Simulation summary

Q: What does GGA-PBEsol give for trigonal AuBiAs [P3m1]?
A: The density of electronic states g(E) within roughly 0.2 eV on either side of the Fermi level is 0.488 states/eV per atom and the mean Fermi velocity ⟨vF⟩ is 8.648 10⁵ m/s.

Task: estimate the PET-MAD-S 1.6 (machine-learned potential) result for In4NAs2P [P3m1].
Answer: V/N 24.2 Å³ per atom

Q: What does r²SCAN give for monoclinic MgSeF [C2/m]?
A: The E_form is -2.20 eV per atom.

Task: estimate the HSE06 result for chalcopyrite CuBSe2 (-4.5% biaxial strain parallel to (100)).
Answer: calculated bandgap energy 2.05 eV

Task: estimate the HSE06 result for CsLiPdO2 [C2/m] (remark: without LO-TO splitting).
Answer: maximum zone-center phonon frequency (no LO-TO splitting) 596 cm-1

Task: estimate the GGA-PBEsol result for Cu3As2O8 [P-1] (remark: not the ground state).
Answer: lowest Γ-point phonon frequency excluding acoustic modes (imaginary reported as negative) 81.56 cm-1

Q: What does BLYP give for rhombohedral LiNbO3 [R3c] (-1% biaxial strain parallel to (0001))?
A: The E_strained − E_unstrained is 1.551 meV atom⁻¹ and the average in-plane normal stress (+ tensile, − compressive) is -2.179 GPa.

Task: estimate the MS0 result for rhombohedral Sr2PdPt [R3m] (lattice fixed to that of Sr2PdCu).
Answer: density of electronic states g(E) within roughly 0.2 eV on either side of the Fermi level 0.625 states/eV per atom and mean Fermi velocity ⟨vF⟩ 2.896 10⁵ m/s

Q: What does SG4 give for cubic MgHg3Te4 [P-43m]?
A: The V/N is 34.2 Å³ per atom.

Q: What does GGA-PBEsol give for monoclinic Cu2MgSiSeTe3 [Cm] (remark: without LO-TO splitting)?
A: The maximum zone-center phonon frequency (no LO-TO splitting) is 365 cm-1.

Task: estimate the r2SCAN+D3(BJ) result for orthorhombic InGaP2 [Cmmm] (under 1.5 GPa pressure).
Answer: average high-frequency dielectric constant 8.806 and mean long-wavelength refractive index 2.967

Task: estimate the PET-OMat-S+D3(BJ) (machine-learned potential) result for monoclinic W2SnS3Se3 [Cm] (+0.8% biaxial strain parallel to (001)).
Answer: V/N 20.8 Å³ per atom

Q: What does LDA give for monoclinic Rb2KTlI4 [P2/m] (remark: without LO-TO splitting)?
A: The maximum zone-center phonon frequency (no LO-TO splitting) is 120 cm-1.

Q: What does r²SCAN give for orthorhombic Al3SbTe2 [Immm]?
A: The density of electronic states g(E) within roughly 0.2 eV on either side of the Fermi level is 0.273 states/eV per atom.

Task: estimate the GGA-PBEsol result for cubic KBaBi [F-43m].
Answer: electron effective mass 0.18 mₑ

Task: estimate the HSE06 result for B2 TiCo [Pm-3m] (sheared by +2.25% between the [001] and [110] axes).
Answer: density of electronic states g(E) within roughly 0.2 eV on either side of the Fermi level 0.302 states/eV per atom, spin polarization near EF 60.94 % and largest local spin magnetic moment μ_spin 1.679 μ_B